DFT results

fcc iridium, complex of Cu on a lattice site and a vacancy, in the lowest form on its migration path by DFT (r2SCAN) (remark: a rival form or path lies close; the same calculation in PBEsol missed its lab check) -> relaxation volume -6.9 Å³
calcium difluoride (#225), Na-on-Ca substitution, in its lowest form at each charge by DFT (r2SCAN) (remark: not checked against measurements) -> relaxation volume (charge +1, Fermi level at the valence band top) 4.5 Å³, relaxation volume (charge +1, Fermi level at the conduction band bottom) 15.3 Å³
indium gallium zinc oxide (#10), complex of antisite Ga on the Zn sublattice and antisite Zn on the Ga sublattice, with its cations ordered, in its lowest form at each charge by hybrid DFT (HSE06) (remark: not checked against measurements) -> relaxation volume (charge +1, Fermi level at the valence band top) 4.2 Å³, relaxation volume (charge +1, Fermi level at the conduction band bottom) 7.9 Å³
monoclinic ZrO2 (P21/c), Cl on O's site next to F on O's site, in its lowest form at each charge by hybrid DFT (HSE06) (remark: not checked against measurements) -> relaxation volume (charge 0) 6.2 Å³, slope of the formation energy with tensile biaxial strain in the (001) plane (charge 0) -241 meV/%, slope of the formation energy with tensile strain under uniaxial stress along [100] (charge 0) -16 meV/%
anatase (titanium(IV) oxide), Co in an interstitial position, in the lowest form on its migration path by DFT (r2SCAN) (remark: a rival form or path lies close; not checked against measurements) -> relaxation volume (charge +3, Fermi level at the valence band top) 10.3 Å³, relaxation volume (charge +3, Fermi level at the conduction band bottom) 8.6 Å³
wurtzite aluminium nitride (#186), complex of an Y-on-Al substitution and H in an interstitial position, in its lowest form at each charge by DFT (r2SCAN) (remark: not checked against measurements) -> relaxation volume (charge -1, Fermi level at the valence band top) 16.3 Å³, relaxation volume (charge -1, Fermi level at the conduction band bottom) 9.6 Å³, slope of the formation energy with tensile biaxial strain in the (001) plane (charge -1, Fermi level at the valence band top) -434 meV/%, slope of the formation energy with tensile strain under uniaxial stress along [100] (charge -1, Fermi level at the valence band top, minimum over orientations) -176 meV/%, slope of the formation energy with tensile strain under uniaxial stress along [100] (charge -1, Fermi level at the valence band top, maximum over orientations) -114 meV/%
4H-SiC (P63mc), S on Si's site next to a vacancy of Si, in the lowest form on its migration path by DFT-PBEsol (remark: a rival form or path lies close; not checked against measurements) -> relaxation volume (charge -2, Fermi level at the valence band top) -2.3 Å³, relaxation volume (charge -2, Fermi level at the conduction band bottom) -2.6 Å³
B1 titanium(IV) carbide, Sb-on-Ti substitution by DFT (r2SCAN) (remark: not checked against measurements) -> relaxation volume 5.7 Å³, slope of the formation energy with tensile biaxial strain in the (001) plane -141 meV/%, slope of the formation energy with tensile strain under uniaxial stress along [100] -57 meV/%